Simulation summary

crystal & theory & magnetization M [μB per atom] \\
\hline
stranskiite (CuZn$_{2}$As$_{2}$O$_{8}$) & LDA+U & 0.1 \\